{"compound": "ZnGaInO4", "space_group": "P2/m, monoclinic", "system": "interstitial H atom adjacent to Li substituting for Zn, Ga and Zn ordered in rows, charge 0, C1 symmetry, local vibrational mode: the 2nd highest of 3, a bend or wag of H across its bond to O", "method": "RPBE at r2SCAN's lattice", "ν_harm [1/cm]": 1238}
{"compound": "a free-standing (001) film of 3 cation layers cut from polar orthorhombic (Pca21) HfO2", "system": "polar axis c, 1×2 cell, with 1 × (O²⁻ added on the positive face and O²⁻ taken off on the negative face) per 52 Å² cell", "method": "one-shot HSE06 on r2SCAN+rVV10 orbitals and geometries", "remark": "this method missed its lab check; it may have no barrier to the lower form; only metastable; the k-mesh can miss a band edge", "IE from the bulk valence band edge (P⁺ face) [eV]": 9.41, "bulk-referenced ionization potential of the negatively polarized surface [eV]": 8.64}
{"compound": "amorphous Ga-Zn-O with Ga:Zn = 2:1", "system": "Ga atom (bonded to 4 O; 2.80 Å from the defect) at an O vacancy holding two H (charge +2; as one H on metal and a hydroxyl; the missing O was bonded to 3 Ga; nearest metals Ga at 1.6 Å, Ga at 2.0 Å, Ga at 2.3 Å, Zn at 3.1 Å and Ga at 3.2 Å)", "method": "HSE06 on r2SCAN geometries", "remark": "such values missed their lab check; a learned potential made the glass", "NQCC C_Q for Ga-71 [MHz]": -10.0}
{"compound": "amorphous 5:1:6 indium-gallium-zinc oxide", "system": "In atom (bonded to 5 O; 2.49 Å from the defect) at an O vacancy holding two H (charge +2; as one H on metal and a hydroxyl; the missing O was bonded to 3 In; nearest metals In at 2.0 Å, In at 2.3 Å, In at 2.6 Å, In at 2.9 Å and In at 3.3 Å)", "method": "HSE06 on r2SCAN geometries", "remark": "such values missed their lab check, which had only other elements; a learned potential made the glass", "C_Q(¹¹⁵In) [MHz]": 220}
{"compound": "gas-phase reaction GeHEt3 → GeHEt2 + Et", "method": "PBE0-D3(BJ)", "d(Ge-C) to the leaving ligand in the reactant [Å]": 1.960, "total Wiberg-Mayer bond order to the leaving ligand": 0.91, "relaxed force constant of the dissociating bond [N/m]": 247, "QTAIM charge of the leaving ligand in the reactant [e]": -0.38, "vertical electronic dissociation energy (unrelaxed fragments) [kJ mol⁻¹]": 354}
{"compound": "complexation equilibrium [CoF3(H2O)3]⁻(aq) + F⁻(aq) ⇌ [CoF4(H2O)2]²⁻(aq) + H2O", "method": "ωB97M-V/SMD//B3LYP-D4 with 12 explicit outer waters", "remark": "this method missed its lab check; the method's mean absolute error on like measurements is 1.8 log units", "log₁₀ K_bind (25 °C)": -6.7, "ΔrG⦵(25 °C) [kJ mol⁻¹]": 38.0}
{"compound": "SiOCH model surface of methylated a-SiO2 (2.8 Si-CH3/nm², 1.4 OH/nm²)", "system": "(ethylcyclopentadienyl)(pyrrolyl)ruthenium adsorbed, supercell area of 1.45 nm²", "method": "HSE06-D3(BJ)//r2SCAN+rVV10", "remark": "not checked against measurements; one patch of a glass that a learned potential made; the slab may have a lower form", "adsorption energy for molecular (undissociated) adsorption, negative if favorable [eV]": -1.19}
{"compound": "bare (0001) face of ruthenium", "system": "reaction MoCl5 → MoCl4* + Cl* at a full inhibitor layer of butylphosphonic acid (bound by BuPO3H2 → PC4H10O3* + ½ H2; 5.7 per nm²), less one molecule per cell,, 10 Pa gas pressure, 1.57 nm² cell", "method": "transition-state theory on r2SCAN+rVV10", "remark": "not checked against measurements; each molecule is taken to wait as the bound ion; from a constrained structure, not a true saddle; includes a rearrangement of the surface; other bonds change too; the adsorbed precursor is ionized, so this holds only at about one per cell; the inhibitors move aside, over an unknown barrier; the reference layer relaxed to a lower form; the top may be a constrained point on the way into the layer; with estimated vibrations", "lg(r_net / s⁻¹) per site, competing pathways excluded, T = 250 °C": -6.2, "lg(r_net / s⁻¹) per site, competing pathways excluded, T = 400 °C": -2.1, "lg(r_net / s⁻¹) per site, competing pathways excluded, T = 550 °C": -0.5}
{"compound": "adsorbed layer of SiH on Si-terminated TaSi2(10-12)", "system": "A = 1.53 nm²", "method": "RPBE//rev-vdW-DF2", "remark": "not checked against measurements", "average formation energy per adsorbate at a coverage of 0.7 nm⁻², relative to gas-phase SiH4 and H2 [eV]": -0.39, "average formation energy per adsorbate at a coverage of 2.0 nm⁻², relative to gas-phase SiH4 and H2 [eV]": -0.47, "average formation energy per adsorbate at a coverage of 3.9 nm⁻², relative to gas-phase SiH4 and H2 [eV]": -0.44, "average formation energy per adsorbate at a coverage of 5.9 nm⁻², relative to gas-phase SiH4 and H2 [eV]": -0.33, "average formation energy per adsorbate at a coverage of 9.8 nm⁻², relative to gas-phase SiH4 and H2 [eV]": -0.10}
{"compound": "amorphous In2O3", "system": "O atom (bonded to 4 In; 3.35 Å from the defect) at interstitial H (charge +1; as a hydroxyl; nearest metals In at 2.6 Å, In at 2.8 Å, In at 2.9 Å, In at 3.2 Å and In at 3.3 Å)", "method": "HSE06 on r2SCAN geometries", "remark": "such values missed their lab check; a learned potential made the glass", "NQCC C_Q for ¹⁷O [MHz]": 2.02}
{"compound": "3C-SiC (F-43m) with Sb on 0.926% of the C sites (4.5×10²⁰ cm⁻³)", "system": "periodic array of neutral dopants, at the undoped r2SCAN lattice, no spin-orbit coupling", "method": "TASK on r2SCAN geometries", "remark": "the same calculation in HSE06 missed its lab check", "Fermi level with the valence band maximum set to zero [eV]": 2.028, "electron optical effective mass [m_0]": 0.307, "ħω_p [eV]": 1.42}
{"compound": "the gas-phase reaction [Pb(NMe2)2]2 → 2 Pb(NMe2)2", "method": "PBE0-D3(BJ)", "remark": "not checked against measurements", "dissociation enthalpy at 298 K [kJ mol⁻¹]": 138.7, "entropy of reaction, ΔS_rxn (T = 298 K, P = 1 bar) [J/(mol K)]": 209}
{"compound": "Ge(001)-(2×1) with all other surface sites capped by Cl", "system": "reaction SiH3CH3(g) → SiH2CH3* + H* (dissociative adsorption) at the two atoms of one dimer (bare Ge and bare Ge), surface supercell of 2.56 nm²", "method": "r2SCAN+rVV10", "d(Si–Ge) at the TS (bond formed) [Å]": 2.85, "d(H–Ge) at the TS (bond formed) [Å]": 1.62, "TS bond length of the Si–H bond that is cleaved [Å]": 1.91, "lower bound on the imaginary vibrational wavenumber of the transition state [1/cm]": 267}
{"compound": "amorphous 1:3:2 indium-gallium-zinc oxide", "system": "H atom (neighbours Zn at 1.66 Å (which has 3 O), Ga at 1.69 Å (3 O); nearest O at 2.58 and 2.79 Å) at an O vacancy holding one H (charge 0; as H on metal; the missing O was bonded to 2 Ga and 1 Zn; nearest metals Ga at 1.7 Å, Ga at 1.8 Å, Zn at 2.0 Å, Ga at 3.5 Å and Zn at 3.6 Å)", "method": "LAK on r2SCAN geometries", "remark": "not checked against measurements; a learned potential made the glass; this form is never the stable one in HSE06", "isotropic ¹H HFCC [MHz]": 204, "smallest-magnitude principal value of the ¹H hyperfine tensor [MHz]": 201, "¹H hyperfine interaction along the principal axis of second-strongest coupling [MHz]": 203, "¹H hyperfine coupling tensor principal component (largest in magnitude) [MHz]": 208}
{"compound": "reaction H2* + Cl* → HCl* + H* on Si-terminated TiSi(210) (axes b < c < a)", "method": "RPBE//rev-vdW-DF2", "remark": "not checked against measurements", "reaction energy for separately adsorbed reactants and products [eV]": 1.14}
{"compound": "amorphous Al2O3 surface with an OH density of 7.2 nm⁻²", "system": "MoO2Cl2 adsorbed on a full inhibitor layer of phenol (bound by phenol + OH* → C6H5O* + H2O; 3.6 per nm²), supercell area of 1.11 nm²", "method": "HSE06-D3(BJ)//r2SCAN+rVV10", "remark": "not checked against measurements; one patch of a glass that a learned potential made; the slab has a lower form", "adsorption energy for molecular (undissociated) adsorption, negative if favorable [eV]": -0.70}
{"compound": "elementary step HCOO* + * → CO2* + H* on W(110)", "method": "r2SCAN+rVV10//rev-vdW-DF2", "remark": "not checked against measurements", "reaction energy for separately adsorbed reactants and products [eV]": -0.25}
{"compound": "the gas-phase ligand exchange InCl3 + AlI3 → InCl2I + AlClI2", "method": "collision theory for hard spheres 5 Å across", "remark": "not checked against measurements; no saddle was found, and the real rate may be far lower; the pair may be trapped as a complex", "log10 k∞ at 100 °C (upper limit, k∞ in cm³ molecule⁻¹ s⁻¹)": -9.7, "log10 k∞ at 200 °C (upper limit, k∞ in cm³ molecule⁻¹ s⁻¹)": -9.7, "log10 k∞ at 300 °C (upper limit, k∞ in cm³ molecule⁻¹ s⁻¹)": -9.6, "log10 k∞ at 400 °C (upper limit, k∞ in cm³ molecule⁻¹ s⁻¹)": -9.6}
{"compound": "PdBaAs", "space_group": "P-6m2, hexagonal", "system": "r2SCAN-relaxed structure", "method": "GGA-PBEsol", "remark": "without dispersion, so weakly bound layers or chains may lie too far apart", "mean Fermi velocity vF [×10⁵ m/s]": 6.31}
{"compound": "an O vacancy near the interface of amorphous Al2O3 on amorphous SiO2", "system": "2.1 Å into the amorphous Al2O3 from interface 1", "method": "HSE", "remark": "one site in one model; shallow levels aren't counted; a lower structure may be missing", "equilibrium charge state for EF = E_VBM of a-Al2O3 [e]": 2, "thermodynamically stable charge state for EF at the a-Al2O3 CBM [e]": 0.00}
{"compound": "polar orthorhombic (Pca21) HfO2 with Mg on 6.25% of the cation sites and compensating vacancies on 3.12% of the O sites", "system": "(001) film at 0% biaxial strain, one quasi-random Hf30Mg2O62 cell, single domain, axis 1 the long one and 3 along the polarization as counted from fluorite", "method": "DFT-LDA", "remark": "not checked against measurements", "piezoelectric tensor element e33 [C/m2]": -0.90, "piezoelectric tensor element e31 [C/m2]": -0.48, "piezoelectric tensor element e32 [C/m2]": -1.02, "piezoelectric tensor element e15 [C/m2]": 0.08, "piezoelectric tensor element e24 [C/m2]": 0.75}
{"compound": "He–Tc pair (neutral atoms, isolated)", "system": "lowest state found, E(AB) − E(A) − E(B)", "method": "scalar-relativistic LDA", "remark": "not checked against measurements", "interaction energy at a separation of 0.07 Å [eV]": 10159.0, "interaction energy at a separation of 0.1 Å [eV]": 5922.6, "interaction energy at a separation of 0.125 Å [eV]": 4094.2, "interaction energy at a separation of 0.15 Å [eV]": 2965.3, "interaction energy at a separation of 0.2 Å [eV]": 1730.9, "interaction energy at a separation of 0.25 Å [eV]": 1123.0}
{"compound": "amorphous Ga-Zn-O with Ga:Zn = 1:5", "system": "Zn atom (bonded to 4 O; 3.71 Å from the defect) at interstitial H (charge +1; as a hydroxyl; nearest metals Ga at 2.3 Å, Zn at 2.6 Å, Ga at 2.7 Å, Zn at 2.9 Å and Zn at 3.1 Å)", "method": "r²SCAN", "remark": "such values missed their lab check; a learned potential made the glass", "nuclear quadrupole coupling constant C_Q of ⁶⁷Zn [MHz]": 14.2, "electric field gradient asymmetry parameter": 0.86}
{"compound": "the reaction HfNCl2* → HfCl2* + N* on Hf/N-terminated HfN(100)", "method": "RPBE//rev-vdW-DF2", "remark": "this method puts whole depositions too far uphill; the program warned about an electronic state", "reaction energy for separately adsorbed reactants and products [eV]": 2.37}